- Cu2TcO3 (C2/m, No. 12): r2SCAN+rVV10 volume 11.9 Å^3/atom
- DyRh4Sn3 (Im-3m, No. 229): a learned potential, on a structure that the potential relaxed and DFT didn't mean atomic volume of the structure optimised with a machine-learned potential and not with DFT 17.06 Å^3/atom, formation energy from a machine-learning potential on its own relaxed structure without DFT relaxation -0.657 eV atom⁻¹, ΔE_MLIP vs. competing phases (MLIP-relaxed, not DFT-relaxed) 98 meV per atom
- Ti2TaN3 (Immm, No. 71): DFT (r2SCAN) calculated VBM–CBM gap 0.00 eV
- Mn3(BF4)2F4 (C2, No. 5): r2SCAN+U net magnetic moment μ 0.00 μB per atom